1. Tl3BiTe [P4/nmm]: DFT-r2SCAN net magnetic moment 0.00 μB per atom
2. C16 Pt1 W15 [Fmm2, orthorhombic]: DFT-r2SCAN bulk modulus 391 GPa
3. Be1 Cd3 Se4 [I-42m, tetragonal]: DFT-HSE06 volume 25.4 Å³ per atom
4. C1 Hf2 N1(10-14) [R-3m, rhombohedral]: the study of adsorption in HSE06+D4 (starting from r²SCAN's structures) adsorption energy of H by HSE06+D4 0.19 eV
5. Bi2 Mg4 O9 [P3c1, trigonal]: DFT-HSE06 net magnetic moment 0.00 μB per atom
6. Heusler Fe2VSi: DFT-r2SCAN shear modulus 132 GPa, Young's modulus 326 GPa
7. Al3 In1 P4 [P-43m, cubic]: DFT-r2SCAN density 3.05 g/cm³, energy above competing phases 12 meV/atom, cohesive energy 3.98 eV/atom
8. Al2 Au2 Th1(103) [P4/nmm, tetragonal]: DFT-r2SCAN surface energy 1.43 J/m²